Compound; Symmetry; Theory; Remark; Result
Sc8BiSb2; C2/m; r2SCAN; -; density of states at the Fermi level with spin-orbit coupling 0.59 per eV per atom
Pt7Ge; Fm-3m; r2SCAN; -; "5d orbital population per Pt atom (occupied states) 9.0; occupied Pt 5d band centre relative to EF -3.48 eV; 4s orbital population per Ge atom (occupied states) 1.6; occupied Ge 4s band centre relative to EF -8.73 eV; 4p orbital population per Ge atom (occupied states) 2.5; occupied Ge 4p band centre relative to EF -5.54 eV"
Cs2NaFe(CN)6; P2_1/c; r2SCAN; -; "E_above_hull 95 meV atom⁻¹; cohesive energy 5.29 eV atom⁻¹; mass per unit volume 2.65 g/cm³"
FrEuPS4; P21/m; r2SCAN+rVV10; -; "computed smallest direct gap 0.39 eV; computed band-gap energy (incl. SOC) 0.19 eV"
YCrTaO6; P-31c; r2SCAN+U; -; average spin moment per Cr atom including induced moments 2 μB
ScTaRh2Bi2; Pmn21; r2SCAN shifted to the HSE06 gap; -; "long-wavelength index of refraction 4.20; high-frequency relative permittivity 17.7; n at 589 nm 5.40; long-wavelength refractive-index anisotropy 0.003; refractive-index anisotropy at 589 nm 0.086; direct absorption edge (α = 1 μm⁻¹) 1.25 eV"
FeNi2Cu; P4/mmm; r2SCAN; -; computed band gap 0.0 eV
Ti10Sb6P; P-31m; r2SCAN; -; density of states at the Fermi level with spin-orbit coupling 0.59 per eV per atom
TaV3Se8; R-3m; r2SCAN+rVV10; metallic, and in good metals electrons carry most of the heat; "B/G ratio 2.05; P-wave velocity VP 3.10 km/s; shear-wave speed cs 1.68 km/s; mean sound velocity vm 1.88 km/s; characteristic Debye temperature Θ 200 K; minimum phonon thermal conductivity 0.46 W/(m·K)"
HfFeSn; Cmcm; r2SCAN; -; N(EF) 0.55 per eV per atom
Ti2MnRh2CuAl2; P-4m2; r2SCAN; -; product of resistivity and electron mean free path along the least favourable axis 22.2 ×10⁻¹⁶ Ω m²
Y3Ir2Si3; Cmcm; r2SCAN; -; "optical absorption per unit volume of a small spherical particle in water between 400 and 700 nm 13 μm²/μm³; optical absorption per unit volume of a small spherical particle in water between 700 and 1350 nm 5.2 μm²/μm³"
RbCeAuSe3; Cmcm; HSE06; -; computed band gap 1.4 eV
Y8Sn3Te4Se; R-3m; r2SCAN+rVV10; -; "absorptive part of the interband relative permittivity at 3 eV 7.9; absorptive part of the interband relative permittivity at 5 eV 8.2"
Tl2VBr5Cl; I4mm; r2SCAN+U+rVV10; -; average spin moment per V atom including induced moments 1 μB
CuGeO3; Pbam; r2SCAN; -; electron effective mass along c 7.2 m₀